DFT results

We ran optB86b-vdW on r2SCAN geometries on a substitutional Hf impurity at the Ni site in Ni2Si (dinickel silicide) in Pnma (lowest-energy inequivalent site, rich limits bounded by the elemental phases or spontaneous vacancy formation, competing compounds not considered) (remark: not checked against measurements) and found that its solution energy (Ni-rich, Hf from bulk Hf) is 0.79 eV and its solution energy (Si-rich, Hf from bulk Hf) is -0.02 eV.

We ran rev-vdW-DF2 on Rh(CH2CHCH2)3 adsorbed on Rh(100) (remark: a bond is so stretched that an adsorbate may be little more than its pieces) and found that its zero-point energy change on adsorption is -0.19 eV, its net Bader charge on the adsorbate is -0.35 e, its work function change on adsorption (one adsorbate per 1.82 nm²) is -0.84 eV and its highest harmonic wavenumber of the adsorbate is 3097 cm-1.